Computed values

one-shot HSE06 on r2SCAN+rVV10 orbitals and geometries run on a free-standing (110) film of 6 cation layers cut from rutile (P42/mnm) TiO2, 2×1 cell, bare, doped with 2 La for Ti and 1 O vacancy per 38 Å² cell, dopants in the outermost cation layer (remark: not checked against measurements) finished: solution energy (taking up hexagonal La2O3 and giving off rutile TiO2) = 0.157 eV per La
LDA on r2SCAN+rVV10 geometries run on freestanding HfO2 membrane with (001) faces and 6 cation layers, derived from the antipolar orthorhombic Pbca polymorph, Miller indices based on a 10.0 × 5.2 × 5.0 Å unit cell, unpassivated, 2 La_Hf + 1 V_O per 52 Å² cell, La in the surface cation layer (remark: not checked against measurements) finished: La solution energy with hexagonal La2O3 as reactant and monoclinic HfO2 as product = -0.691 eV per La, E_vac offset change vs. undoped film (dopant-side face − far face) = -2.26 eV
PBEsol on r2SCAN+rVV10 geometries run on Pca2_1 ZrO2 (001) slab in vacuum (6 cation layers), P ∥ c, 1×2 lateral cell, 2 OH⁻ on the positive end and 2 H⁺ on the negative end, 1 Zr replaced by La and 1 O replaced by F per 53 Å² cell, dopants in cation layer 1 counted from the negative face (remark: not checked against measurements) finished: solution energy of La taking up hexagonal La2O3 and HF and giving off monoclinic ZrO2 and H2O = -2.472 eV per La
r2SCAN on r2SCAN+rVV10 geometries run on m-Hf0.5Zr0.5O2 (111) slab in vacuum (P21/c, 6 cation layers), Hf and Zr in alternate planes, bare, 2 La on Hf sites and 1 O vacancy per 49 Å² cell, dopants in the outermost cation layer (remark: not checked against measurements) finished: La solution energy with hexagonal La2O3 as reactant and monoclinic HfO2 as product = -0.787 eV per La, E_vac offset change vs. undoped film (dopant-side face − far face) = -0.59 eV